compound; symmetry; system; method; E − E(Pm order, 54% unlike pairs) [meV per atom]
monoclinic Hf4Se5S3; #6; Pm order with 50% unlike pairs; rVV10; 0.704